Simulation summary

compound  functional  remark  thermodynamic threshold (T = 0 K) [eV]
the gas-phase dissociative ionization e⁻ + LaI2(OH) → LaI(OH)⁺ + I + 2 e⁻  r2SCAN-D4//ωB97X-D3(BJ)  not checked against measurements  9.35
gas-phase ion-pair formation e⁻ + Rh(NMe2) → Rh⁺ + NMe2⁻ + e⁻  B2GP-PLYP-D3(BJ)//ωB97X-D3(BJ)  not checked against measurements; an atom's spin-orbit lowering may be too small  9.14